Calculated properties

Q: What does HSE06@PBE give for BaAl2ZrO6 [No. 155]?
A: The theoretical E_g (direct) is 5.067 eV.